Computed values

| crystal | symmetry | system | theory | remark | mean outward shift of the defect site's first shell of neighbours [Å] | largest shift of a host atom [Å] |
|---|---|---|---|---|---|---|
| Cr1 Mn2 Pt1 | P4/mmm, No. 123 | neutral antisite chromium on the platinum sublattice, 32-atom simulation cell | r2SCAN | doubtful | -0.020 | 0.047 |
| Fe7 Ga2 Sc3 | C2/m, No. 12 | neutral vacancy on the iron sublattice (7-fold site), 36-atom simulation cell | r2SCAN | - | -0.003 | 0.191 |
| Cr1 V4 W3 | P4/mmm, No. 123 | neutral vacancy on the vanadium sublattice (14-fold site), 32-atom simulation cell | r2SCAN | - | -0.026 | 0.065 |
| Sb2 Ti1 Zr1 | P2_1, No. 4 | neutral antisite zirconium on the antimony sublattice (next to 6 Sb, 3 Ti and 4 Zr), 32-atom simulation cell | r2SCAN | - | -0.009 | 0.203 |
| Al3 In1 Sr2 Zn4 | P-4m2, No. 115 | neutral vacancy on the aluminum sublattice (4-fold site), 30-atom simulation cell | r2SCAN | - | 0.094 | 0.137 |
| As1 Cu1 S4 Sn1 | Imma, No. 74 | neutral vacancy on the tin sublattice, 28-atom simulation cell | r2SCAN | - | -0.082 | 0.923 |
| In2 Mg3 Zn1 | P4/mmm, No. 123 | neutral vacancy on the indium sublattice, 24-atom simulation cell | r2SCAN | - | -0.030 | 0.072 |
| Ca2 Ga6 Zn1 | C2/m, No. 12 | neutral antisite gallium on the zinc sublattice, 36-atom simulation cell | r2SCAN | - | 0.043 | 0.069 |
| Ir6 Mo1 V1 | P-6m2, No. 187 | neutral antisite molybdenum on the iridium sublattice (site 2 of 2), 24-atom simulation cell | r2SCAN | - | -0.001 | 0.018 |
| Ra2PdO3 | Immm | neutral O vacancy (next to 1 Pd), 30-atom cell | r2SCAN | - | -0.247 | 0.300 |
| Co1 O8 Sr4 Ti1 | Cmmm, No. 65 | neutral vacancy on the strontium sublattice (site 2 of 2), 28-atom simulation cell | r2SCAN | - | 0.096 | 0.212 |
| O6 Ra2 Te1 Zn1 | Fm-3m, No. 225 | neutral vacancy on the radium sublattice, 30-atom simulation cell | r2SCAN | - | 0.026 | 0.174 |
| As3 In6 P2 Sb1 | P-4m2, No. 115 | neutral vacancy on the indium sublattice (site 2 of 3), 24-atom simulation cell | r2SCAN | - | -0.499 | 1.092 |
| Al2 In3 P4 Sb1 | Cm, No. 8 | neutral vacancy on the aluminum sublattice (next to 1 P and 3 Sb), 30-atom simulation cell | r2SCAN | - | -0.320 | 0.363 |
| Cs2 Ni1 P2 S6 | P2_1/c, No. 14 | neutral antisite sulfur on the phosphorus sublattice, 44-atom simulation cell | HSE06 | - | 0.023 | 0.626 |
| O4 Ta1 V1 | P2/c, No. 13 | neutral vacancy on the vanadium sublattice, 24-atom simulation cell | r2SCAN | - | 0.159 | 0.250 |